DFT results

r2SCAN run on ScZn2Ga3 (P-3m1) finished: net magnetization = 0.00 μB per atom
r2SCAN with independent particles and vdW-DF-cx's gap, where absorption reaches 1 per μm run on beta-GaS (P63/mmc) (remark: by direct transitions alone, 0.52 eV above the indirect gap) finished: photon energy at α = 1 × 10⁴ cm⁻¹ = 2.10 eV
r2SCAN+rVV10 run on cristobalite-type BPO4 (I-4) finished: wavenumber of the lowest optical phonon at the Γ point = 248 cm^-1, maximum zone-center phonon frequency with LO-TO splitting = 1273 cm^-1
r2SCAN run on LiAu2Zn (Fm-3m) finished: hyperbolic window width ΔE = 0.00 eV, C* (CIE L*C*h) = 5, color coordinate L* = 91, redness (a*) = 3, CIE 1976 colour parameter b* = 4, minimum plasma energy over polarizations = 8.78 eV